{"compound": "HfO2", "space_group": "Pbcn", "method": "GGA-PBEsol", "median optical excitation energy [eV]": 8.546}
{"compound": "orthorhombic LaBiO2IBr", "space_group": "Imm2", "method": "HSE06+D3", "median optical excitation energy [eV]": 7.237, "mixing energy relative to LaBiO2I2 and LaBiO2Br2 in the P4mm structure [meV/atom]": 4.521}
{"compound": "CsHg2TlTe2Se2", "space_group": "C2", "method": "r²SCAN", "median optical excitation energy [eV]": 3.949, "mixing energy relative to CsHg2TlTe4 and CsHg2TlSe4 in the I222 structure [meV/atom]": 7.650}
{"compound": "orthorhombic BeGeP2", "space_group": "Fdd2", "method": "TASK", "median optical excitation energy [eV]": 5.618}
{"compound": "triclinic aluminum indium gallium oxide (Al5InGa6O18)", "space_group": "P1", "method": "HSEsol", "median optical excitation energy [eV]": 12.48}
{"compound": "tetragonal gallium aluminum arsenide (GaAl5As6)", "space_group": "P-4m2", "method": "mTASK", "median optical excitation energy [eV]": 6.056}
{"compound": "triclinic Ag2B2SSe3", "space_group": "P1", "method": "r²SCAN", "median optical excitation energy [eV]": 5.367}
{"compound": "stannite-type Cu2HgGeS4", "method": "r²SCAN", "median optical excitation energy [eV]": 3.941}
{"compound": "triclinic potassium silver titanium sulfide (K2Ag2TiS4)", "space_group": "P1", "method": "mBEEF", "median optical excitation energy [eV]": 4.986}
{"compound": "monoclinic cesium thallium potassium sulfide (Cs3TlK4S4)", "space_group": "Pm", "method": "MN12-SX", "median optical excitation energy [eV]": 5.847}
{"compound": "monoclinic ordered Hf0.75Zr0.25O2", "space_group": "Pm", "method": "r2SCANh", "median optical excitation energy [eV]": 10.09}
{"compound": "SnSTe", "space_group": "P21/c", "method": "HSE06+D3(BJ)", "median optical excitation energy [eV]": 5.058}
{"compound": "orthorhombic HfSn2GeO8", "space_group": "Immm", "system": "neutral germanium-on-tin antisite defect, 24-atom cell", "method": "r²SCAN", "median optical excitation energy [eV]": 9.358}
{"compound": "monoclinic Cu2Ga2Te3S", "space_group": "C2", "method": "HSE", "median optical excitation energy [eV]": 4.699}
{"compound": "monoclinic yttrium molybdenum nitride (YMoN3)", "space_group": "C2/c", "method": "r²SCAN", "median optical excitation energy [eV]": 5.250}
{"compound": "CsTlCu2Ti2Se6", "space_group": "Pm", "method": "HSE", "median optical excitation energy [eV]": 3.897}
{"compound": "tetragonal ordered PbSe0.5Te0.5", "space_group": "I4_1/amd", "method": "r²SCAN", "median optical excitation energy [eV]": 2.492}
{"compound": "triclinic CsHg2TlTeSe3", "space_group": "P1", "method": "CAM-B3LYP", "median optical excitation energy [eV]": 7.650}
{"compound": "TeO2", "space_group": "Pmc21", "method": "r2SCAN+D3(BJ)", "median optical excitation energy [eV]": 6.672}
{"compound": "RbMgBO3", "space_group": "P213", "method": "r²SCAN", "median optical excitation energy [eV]": 13.47}
{"compound": "BeAg2SiTeSe3", "space_group": "P1", "method": "r²SCAN", "median optical excitation energy [eV]": 5.050, "mixing energy relative to BeAg2SiTe4 and BeAg2SiSe4 in the I-4 structure [meV/atom]": 10.55}
{"compound": "triclinic Ga2B2As3Sb", "space_group": "P1", "method": "HSE", "median optical excitation energy [eV]": 4.819}
{"compound": "orthorhombic KHS", "space_group": "Pmc2_1", "method": "r²SCAN", "median optical excitation energy [eV]": 8.912}
{"compound": "orthorhombic FeRu3Al12 intermetallic", "space_group": "Amm2", "method": "r²SCAN", "median optical excitation energy [eV]": 2.977, "mixing energy relative to FeAl3 and RuAl3 in the P42/mnm structure [meV/atom]": 4.703}
{"compound": "cubic LiTiRhPb intermetallic", "space_group": "F-43m", "method": "ωB97X", "median optical excitation energy [eV]": 7.555}
{"compound": "tetragonal La2VAsO8", "space_group": "I-4m2", "method": "GGA-PBEsol", "median optical excitation energy [eV]": 8.226}
{"compound": "Ca4BiTe2Br", "space_group": "Cccm", "method": "sX-LDA", "median optical excitation energy [eV]": 4.567}
{"compound": "SnGe4C2Si", "space_group": "I-4", "method": "HSE", "median optical excitation energy [eV]": 4.510, "mixing energy relative to SnGe6Si and SnC6Si in the I-4 structure [meV/atom]": 211.1}
{"compound": "tetragonal Na6S2O9", "space_group": "I4/mmm", "system": "substitutional selenium on the oxygen site (6-fold site), 1 in 18", "method": "mTASK", "median optical excitation energy [eV]": 14.49}
{"compound": "wurtzite AlAs", "method": "HSE06+BSE", "median optical excitation energy [eV]": 4.373}
{"compound": "trigonal francium lithium sulfide (FrLi3S2)", "space_group": "P-3m1", "method": "HSE06+BSE", "median optical excitation energy [eV]": 4.692}
{"compound": "HgPH3", "space_group": "P21/m", "method": "r²SCAN", "median optical excitation energy [eV]": 4.756}